First-principles data

formula  case  theory  remark  result
the aqueous oxidation of the Si-C bond of Si(OH)F2-CH3 (a cluster model of a low-k organosilicate) by H2SO5  3 further explicit waters, etchant at 1 mol/L, its parts already together, multistep oxidation  ωB97M-V/SMD//B3LYP-D4  this method missed its lab check; the change with temperature is unreliable; B3LYP-D4 and ωB97M-V disagree, so the saddle may be misplaced; probably too high, as this functional overestimates saddles with a long O-O bond  effective activation Gibbs energy at 80 °C (maximum rise above the lowest preceding minimum, reactants included) 164.1 kJ/mol; decadic logarithm of the Eyring–Polanyi rate per bond in s⁻¹ at 80 °C with the pre-formed etchant complex at 1 mol dm⁻³ -11.4; effective activation Gibbs energy at 130 °C (maximum rise above the lowest preceding minimum, reactants included) 173.5 kJ/mol; decadic logarithm of the Eyring–Polanyi rate per bond in s⁻¹ at 130 °C with the pre-formed etchant complex at 1 mol dm⁻³ -9.6
breaking of the Ge-O bond of GeF$_{3}$-OSi(OH)$_{3}$ by water in aqueous solution (a model cluster for germanium silicate)  associative reaction in pure water with 3 more waters included explicitly  ωB97M-V/SMD//B3LYP-D4  this method missed its lab check; the change with temperature is unreliable  effective activation Gibbs energy at 80 °C (maximum rise above the lowest preceding minimum, reactants included) 51.9 kJ/mol; per-bond log10 TST rate (rate in s⁻¹) in water alone at T = 80 °C 5.2; effective activation Gibbs energy at 160 °C (maximum rise above the lowest preceding minimum, reactants included) 53.9 kJ/mol; per-bond log10 TST rate (rate in s⁻¹) in water alone at T = 160 °C 6.5
the aqueous oxidation of the Si-Si bond of SiH2(SiH3)-SiH3 (a cluster model of silicon) by H2O2  no further explicit waters, etchant at 1 mol/L, one-step oxidation  ωB97M-V/SMD//B3LYP-D4  this method missed its lab check; the change with temperature is unreliable  effective activation Gibbs energy at 80 °C (maximum rise above the lowest preceding minimum, reactants included) 165.7 kJ/mol; lg(k/s⁻¹) per bond from Eyring theory at 80 °C and c(etchant) = 1 mol/L -11.6
Si-C bond-breaking step in wet etching of low-k OSG (modeled by the Si(OH)$_{3}$-CH$_{3}$ cluster) by aqueous F⁻  2 additional explicit water molecules, 1 M etchant, associative mechanism  ωB97M-V/SMD//B3LYP-D4  this method missed its lab check; the change with temperature is unreliable  effective activation Gibbs energy at 80 °C (maximum rise above the lowest preceding minimum, reactants included) 154.4 kJ/mol; lg(k/s⁻¹) per bond from Eyring theory at 80 °C and c(etchant) = 1 mol/L -10.0